Simulation summary

Calculations on interstitial O at the Σ3 (111)[1-10] symmetric tilt grain boundary in CsCl-type RhAl (most stable interstitial site, one solute atom per 0.61 nm²) with DFT (r2SCAN) (remark: not checked against measurements) yield a segregation energy relative to an interstitial site in bulk RhAl (negative = favourable) of -1.14 eV.